Rb2SrOsO6 (Fm-3m) by DFT-PBEsol → lowest ω_opt(Γ) (< 0 if imaginary) 75.33 1/cm, refractive index difference ne − no 0.000
ordered Cd0.8Hg0.2S (I-4m2) by Stillinger-Weber (force field) → lowest ω_opt(Γ) (< 0 if imaginary) 58.13 1/cm
HgZn3S3Se (R3m) by PET-OMAD-S (machine-learned potential) → lowest ω_opt(Γ) (< 0 if imaginary) 28.68 1/cm
Ba3PdAs4 (Immm) by DFT-PBEsol → lowest ω_opt(Γ) (< 0 if imaginary) 52.38 1/cm
FeSi2 (Fm-3m), (111) biaxial strain, ε = +0.5% by HSEsol → lowest ω_opt(Γ) (< 0 if imaginary) 286.6 1/cm
SrMg2H6 (P4/mmm) by DFT-PBEsol → lowest ω_opt(Γ) (< 0 if imaginary) 164.4 1/cm, mean electronic dielectric constant ε∞ 3.861, isotropically averaged refractive index n(λ → ∞) 1.965
Ta2Al3Pb (Fmmm) by optB88-vdW → lowest ω_opt(Γ) (< 0 if imaginary) -28.01 1/cm
2H-WSe2, sheared by +1.2% between the [11-20] and [1-100] axes by PET-OMAD-S+D3(BJ) (machine-learned potential) → lowest ω_opt(Γ) (< 0 if imaginary) 28.75 1/cm
SbNTe (P21/c), (001) biaxial strain, ε = +2% by HSE06+D3(BJ) (remark: doubtful: the result may have an error that comes from the set-up or the analysis) → lowest ω_opt(Γ) (< 0 if imaginary) -36.53 1/cm
Pb3Sn2Se4Te (R3m), sheared by +4.5% between the [0001] and [1-100] axes by DFT-r2SCAN → lowest ω_opt(Γ) (< 0 if imaginary) 26.91 1/cm
Pd2CuSn4 (R-3m), +5.4% shear strain between [0001] and [1-100] by DFT-HSE06 → lowest ω_opt(Γ) (< 0 if imaginary) 46.82 1/cm
Co2HfGa (P4/mmm), (001) in-plane biaxial strain of +3%, no out-of-plane cell relaxation by DFT-PBEsol → lowest ω_opt(Γ) (< 0 if imaginary) 99.54 1/cm
LaIr3Zn2 (P6/mmm) by DFT-PBEsol → lowest ω_opt(Γ) (< 0 if imaginary) 22.25 1/cm
Rh4Ni2AlIn5 (I4/mmm), in the Co4Ni2AlIn5 lattice by MACE-MPA-0 (machine-learned potential) → lowest ω_opt(Γ) (< 0 if imaginary) 86.63 1/cm
Cd3Hg2SeTe4 (R3m), (10-10) biaxial strain, ε = -1.6% by DFT-PBEsol → lowest ω_opt(Γ) (< 0 if imaginary) 15.55 1/cm
Pd2AgZn (Fm-3m), at a pressure of 12 GPa by DFT-r2SCAN → lowest ω_opt(Γ) (< 0 if imaginary) 167.6 1/cm
tetragonal perovskite PbTiO3, (110) biaxial strain, ε = +2% by DFT-r2SCAN → lowest ω_opt(Γ) (< 0 if imaginary) 91.91 1/cm, κL perpendicular to c at 300 K 5.512 W/m·K [expt.: unstrained PbTiO3 (P4mm): thermal conductivity = 2 W/(m K) (single crystal)]
Rb2SeI4 (I4/mmm) by DFT-r2SCAN → lowest ω_opt(Γ) (< 0 if imaginary) 23.12 1/cm, mean electronic dielectric constant ε∞ 3.809, isotropically averaged refractive index n(λ → ∞) 1.952
YPd3Al2 (P6/mmm) by PET-OMat-S (machine-learned potential) → lowest ω_opt(Γ) (< 0 if imaginary) -62.66 1/cm
CsSrSb (P4/nmm) by DFT-r2SCAN → lowest ω_opt(Γ) (< 0 if imaginary) 32.73 1/cm, mean κ_lat (T = 300 K) 0.918 W/m·K, κL perpendicular to c at 300 K 1.090 W/m·K, c-axis phonon thermal conductivity κph at T = 300 K 0.574 W/m·K, κl,avg (300 K, no isotope scattering) 0.920 W/m·K
CsNaSeF6 (P312) by DFT-PBEsol → lowest ω_opt(Γ) (< 0 if imaginary) 48.40 1/cm, mean electronic dielectric constant ε∞ 2.145, isotropically averaged refractive index n(λ → ∞) 1.464, refractive index difference ne − no -0.003
AgCd2InS4 (I-42m) by DFT-HSE06 → lowest ω_opt(Γ) (< 0 if imaginary) 47.42 1/cm
Zn2BC2 (I4/mmm) by DFT-HSE06 → lowest ω_opt(Γ) (< 0 if imaginary) 131.1 1/cm
Sc2InAl2N5 (R3m) by DFT-PBEsol → lowest ω_opt(Γ) (< 0 if imaginary) 104.8 1/cm, mean electronic dielectric constant ε∞ 8.388, mean κ_lat (T = 300 K) 9.065 W/m·K, κL perpendicular to c at 300 K 10.25 W/m·K, c-axis phonon thermal conductivity κph at T = 300 K 6.699 W/m·K, κl,avg (300 K, no isotope scattering) 9.070 W/m·K